Computed values

* reduced-density amorphous InGaZnO₄ (ρ = 4.75 g cm⁻³), O atom (bonded to 1 In, 1 Ga and 1 Zn at 1.82 to 2.10 Å) (the lower in coupling of 2 such), quenched sample no. 8, free of defects: HSE06 on r2SCAN geometries (remark: such values missed their lab check; a learned potential made the glass) electric quadrupole coupling constant C_Q of the O-17 nucleus 5.61 MHz
* monoclinic HfO2 (P21/c), La on Hf's site next to interstitial H, charge +1, spin 1/2, about C1 symmetry, nucleus: La with 7 O at 2.28 to 2.45 Å and 1 H at 2.85 Å, part of the defect, 2.34 Å from the atom with the most spin: r2SCAN on HSE06 geometries (remark: the isotropic part lacks core polarization) A_iso(¹³⁹La) 137 MHz, ¹³⁹La dipolar hyperfine term A_dip (A∥ = A_iso + 2A_dip) 44.0 MHz
* methylated amorphous SiO2 (a model of SiOCH), with 2.8 Si-CH3 and 1.4 OH per nm², reaction O-H* + Mo(NtBu)2(NMe2)2 → O-Mo(NtBu)2(NMe2)* + HNMe2 (Mo(NtBu)2(NMe2)2 = bis(tert-butylimido)bis(dimethylamido)molybdenum), 1.45 nm² cell, gas at 10 Pa: transition-state theory on r2SCAN+rVV10 (remark: not checked against measurements; one patch of a glass that a learned potential made; the slab may have a lower form) Arrhenius desorption energy E_des of the gaseous product, T = 250 °C 0.73 eV, log10(A_des / s⁻¹) for the gaseous product at 250 °C 18.2, common logarithm of k_des in s⁻¹ for the volatile product at 250 °C 11.2
* c-elemental silicon, substitutional S, total spin moment of 0 μB in the +2 charge state and 1 μB in the +1 charge state: DFT-r2SCAN (remark: such barriers missed their lab check, and real ones can be far lower) classical hole-capture energy barrier from the crossing of the configuration-coordinate curves, initial charge +1 0.33 eV, Marcus barrier height for hole trapping at the defect with charge +1 0.32 eV
* gas-phase reaction InH2(CF3) → InH(CF3) + H: r2SCAN-D4//PBE0-D3(BJ) (remark: not checked against measurements) bond dissociation enthalpy (BDE) at 298 K 284.1 kJ mol⁻¹
* ruthenium metal (Ru) (P6₃/mmc), Se substituting for Ru at the unstable stacking fault for 1/3[11̄00] slip on (0001): PBEsol on r2SCAN geometries (remark: not checked against measurements; the reference site may not be converged) ΔE_seg (site adjacent to the fault plane, nearest position, negative = segregation favored) -0.830 eV
* N_O in amorphous In-Ga-Zn-O (In:Ga:Zn = 1:4:1), O site originally coordinated by three Ga at 1.85, 1.90 and 2.13 Å and one Zn at 2.20 Å: HISS (remark: a learned potential made the glass; not checked against measurements, and a related check on crystals missed; a single hole may be bound too weakly; one site in one model; includes a lasting rearrangement of the glass) effective electron–electron correlation energy U -0.19 eV
* (CH₃)₃CN(ads) → CH₃C(CH₃)N(ads) + CH₃(ads) on hexagonal MoSi₂(101̄1) (Si termination): harmonic transition-state theory on optB88-vdW//rev-vdW-DF2 (remark: the same calculation in rev-vdW-DF2 missed its lab check on barriers) base-10 logarithm of the forward reaction rate constant in s⁻¹ at 200 °C -7.2, base-10 logarithm of the forward reaction rate constant in s⁻¹ at 300 °C -3.5, base-10 logarithm of the forward reaction rate constant in s⁻¹ at 400 °C -0.9, log10 kb (s⁻¹ per site, unit coverages) at 300 °C -7.6
* amorphous Al2O3 with 7.2 OH per nm², dicarbonyl(methylcyclopentadienyl)(nitrosyl)molybdenum adsorbed on a full inhibitor layer of bis(dimethylamino)dimethylsilane (bound by SiMe2(NMe2)2 + H* → SiC4H12N* + C2H7N; 1.8 per nm²), 1.11 nm² cell, gas at 10 Pa: transition-state theory on HSE06-D3(BJ)//r2SCAN+rVV10 (remark: not checked against measurements; one patch of a glass that a learned potential made; the slab has a lower form; with estimated vibrations) lg θeq for molecular adsorption at 250 °C, with no reactions considered -8.4
* incoming O atom adsorbed on Mo(110) with 10.7 O per nm² already on the surface, supercell area of 1.12 nm²: rev-vdW-DF2 (remark: the layer has a lower arrangement that the search missed) shortest O-Mo distance (adsorbate O, surface Mo) 1.98 Å